C₂₀H₈N₂S₄ in P2₁
functional: r²SCAN+D3(BJ)
remark: doubtful: it relaxed to a cell whose proportions differ from the given one's by over 8%; without LO-TO splitting
maximum zone-center phonon frequency (no LO-TO splitting): 3245 1/cm

SnNi₄S₄ in I4̄2m
functional: DFT (PBEsol)
cell volume per atom: 16.0 A^3/atom